First-principles data

r2SCAN predicts that FeGaMn (101) in I4mm (Mn-terminated, with Ga beneath) has a workfunction of 3.68 eV.
r2SCAN predicts that NiPS (100) in P213 (PS-terminated, with 2 Ni beneath) has a workfunction of 5.26 eV.
r2SCAN with HSE06 band edges gives substitutional Zr on the Sc site in bismuth scandate in C2/c (Wyck. 4e, frac. coords [0, 0.25, 0.25]) an unpaired electron count at charge +1 of 0.00, an unpaired electron count at charge 0 of 1 and an unpaired electron count at charge -1 of 0.00.
Experiment gives NaCl (rock salt, Fm-3m) an electron affinity of 0.5 eV (single crystal, from lowering of Na work function at Na colloids in NaCl, photoconductivity versus photoemission threshold). r2SCAN gives rock-salt sodium chloride (110) in Fm-3m (terminated by half a layer of NaCl, with NaCl beneath, from the bulk band edges) an electron affinity (EA) of 1.04 eV.
r2SCAN gives thortveitite-type calcium pyroarsenate (110) (terminated by 2 O, with Ca beneath) a surface energy of 0.63 J/m².
r2SCAN gives AuEuIn2 (001) in Cmcm (In-terminated, with EuAu beneath) a half the trace of the surface stress tensor (tensile positive) of 1.1 N/m.
HSE06 predicts that substitutional Ca on the Zr site neighboring substitutional Ga on the Zr site in monoclinic zirconia in P21/c (remark: the host may rearrange around Ca_Zr–Ga_Zr(+1); a lower state of Ca_Zr–Ga_Zr(+1) may be missing) has a net spin magnetic moment ms at defect charge +1 of 2 μ_B.
DD-RSH-CAM gives a N-site vacancy in ordered In0.25Ga0.75N in Cm (2a site at (0.43, 0, 0.74)) (remark: further charges may be stable) an ε(+1/0) − Ev of 2.43 eV and an Ec − ε(+1/0) of 0.02 eV.
r2SCAN predicts that magnesium tungstate (22-1) in P2/c (terminated by 0.5 O (out of MgWO4), with MgWO3.5 (out of MgWO4) and MgWO4 beneath) has a change in distance of the outermost O atoms from the slab midplane on relaxation of 0.34 Å.
r2SCAN predicts that Ag2Cr3NiSe8 (0001) in R-3m (Ni-terminated, with Ag beneath) has a workfunction of 4.59 eV.
r2SCAN with HSE06 band edges gives substitutional Cl on the O site in magnesium orthovanadate in R-3m (Wyck. 18h, x/a = 0.15, y/b = 0.85, z/c = 0.58) an emission FWHM at room temperature for hole capture in charge state 0 of 0.68 eV.
r2SCAN predicts that a neutral C vacancy in TiCr2AlC2 in P63/mmc (C-rich) has an E_form of 1.36 eV.
r2SCAN with HSE06 band edges gives interstitial Al in Ga3AlO6 in R-3 (remark: further charges may be stable) an unpaired electron count at charge +3 of 0.00 and an unpaired electron count at charge +2 of 1.
r2SCAN+rVV10 with HSE06 band edges gives substitutional Mg on the Na site in Na3NdSc2Te6 in C2/m (2a site at (0, 0, 0)) (remark: 4f levels left out) an ε(+1/0) − Ev of 1.49 eV and an Ec − ε(+1/0) of 0.03 eV.
HSE06 gives the (001) surface of Nb2Ir2InSb in I-42d (ending in 2 Ir over Nb2InSb, from the bulk band edges) an ionization energy of 4.89 eV.
r2SCAN with HSE06 band edges gives substitutional F on the O site in Ca6K2O15Si4 in P2/c (Wyckoff position 4g (0.29, 0.49, 0.99)) a ZPL position for hole capture by a center of charge -1 of 5.26 eV, an E_rel (h⁺ capture at q = -1) of 1.45 eV, an avg. phonon energy (h⁺ capture at q = -1) of 73 meV, a lower bound on the Huang–Rhys factor S for hole capture in charge state -1 of 19.8, a classical hole capture barrier (q = -1) of 2.49 eV and a peak photon energy emitted if hole capture by the -1 charge state is radiative of 3.81 eV.